Simulation summary

Calculations on a Br atom (bonded to Hf of the surface; accepting 3 H bonds from O) of reacted HBr (split into Br (on Hf) and H (on O)) on hydroxylated monoclinic HfO2(001), with 7.6 bridging OH per nm² (coverage 0.95 per nm²) with HSE06 ΔSCF on r2SCAN+rVV10 geometries (remark: its lab check passed, but had no case like this; other products may be lower) yield a core-level Br 3d5/2 binding energy (from the vacuum level of the adsorbate-free surface, calibrated to one measured line) of 73.52 eV.

With RPBE ΔSCF on r2SCAN+rVV10 geometries, we obtain for a Br atom (bonded to Ti, and to 2 Rh of the surface; one of 2 alike) of intact adsorbed TiBr4 on bare Rh(111) (coverage 1.01 per nm²) (remark: its lab check passed, but had no case like this; partly dissociated, with a bond stretched by over 18%) a core-level Br 3d5/2 binding energy (from the Fermi level, calibrated to one measured line) of 69.12 eV.

Calculations on a Br atom (bonded to Ir of the surface) of adsorbed atomic Br on Ir(111), with a quarter layer of O in fcc hollows (2×2) (coverage 0.98 per nm²) with r2SCAN ΔSCF on r2SCAN+rVV10 geometries yield a core-level Br 3d5/2 binding energy (from the Fermi level, calibrated to one measured line) of 67.33 eV.